Within PBE, AgBiO2 (Pmc21) (remark: without LO-TO splitting) is found to have a top zone-centre optical mode of 456 cm-1.
Within PET-OMat-S (machine-learned potential), HfTa2C3 (Immm) (remark: without LO-TO splitting) is found to have a top zone-centre optical mode of 637 cm-1.
TiVGeSi3 (C2) was studied in PET-OMAD-S (machine-learned potential) (remark: without LO-TO splitting), where its top zone-centre optical mode equals 426 cm-1.
Within PBEsol, TaNbC (P3m1) (remark: without LO-TO splitting) is found to have a top zone-centre optical mode of 653 cm-1.
Within EAM (force field), Ag2CuAl (I-4m2) (remark: without LO-TO splitting) is found to have a top zone-centre optical mode of 249 cm-1.
NbSnS4 (P2/m) was studied in PBE+D3(BJ) (remark: without LO-TO splitting), where its top zone-centre optical mode equals 331 cm-1.
CdInAlO4 (R3m) was studied in SevenNet-l3i5+D3(BJ) (machine-learned potential) (remark: without LO-TO splitting), where its top zone-centre optical mode equals 669 cm-1.
Within PET-OMAD-S+D3(BJ) (machine-learned potential), Cd5SSe2Te2 (R3m) (remark: without LO-TO splitting) is found to have a top zone-centre optical mode of 282 cm-1.